DFT results

rev-vdW-DF2 gives Pb2BiVO6 in P4/mmm (at 12 GPa) (remark: not the ground state) a spin polarisation near the Fermi level of 86.21 % and a largest spin moment on one atom of 1.077 μB.
PBE gives HfTi3Si8 in C222, #21 (-1.2% isotropic strain within the (001) plane) a lattice constant a of 4.813 Å, a lattice constant b of 8.560 Å, a lattice constant c of 8.394 Å, a density of 5.251 g/cm³, a mean distance to the nearest neighbour of 2.541 Å and a shortest distance from Si to its first shell of neighbours of 2.529 Å.